GdAlC (space group Cmcm, orthorhombic) by r2SCAN → shear modulus G 64 GPa, modulus of elasticity 159 GPa
Cs2Na4Te3 (space group I4/mmm) by HSE06 → theoretical minimum direct band gap 2.85 eV
K2TiBrCl5 (space group I4mm) by HSE06 → theoretical energy gap 2.99 eV
Mg2Zr6Pt (space group P-62m) by r2SCAN → mean atomic volume 22.0 Å³ per atom
Ca2FeO4 (space group Pnma, orthorhombic) by r2SCAN+U → theoretical energy gap 0.24 eV
Fe4Co2BP2 (space group Amm2, orthorhombic) by r2SCAN → net magnetization 1.09 μ_B/atom
Ra6Sb2Se3 (space group C2/m, monoclinic) by HSE06 → theoretical minimum direct band gap 1.05 eV
ZrVCrIn (space group F-43m), double counting: fixed, kelvin: 600 by PBEsol+DMFT at 600 K with a fixed double counting → DMFT magnetic-ion character of the band-edge states (lesser of the two edge values, 0 if there is no gap or a broad band defines it) 0.0 %
Na2Pb2O5 (space group C2/m) by r2SCAN → mean atomic volume 14.4 Å³ per atom
LaAgTe2 (space group P-3m1) by r2SCAN → mass per unit volume 6.60 g cm⁻³, energy above the convex hull of competing phases 84 meV/atom, E_coh per atom 3.98 eV atom⁻¹
double perovskite Ba2ErRuO6 by r2SCAN → mass per unit volume 7.39 g cm⁻³, energy above the convex hull of competing phases -76 meV/atom
RbPbLu4Te4 (space group R-3m, rhombohedral) by r2SCAN → ΔHf -1.28 eV atom⁻¹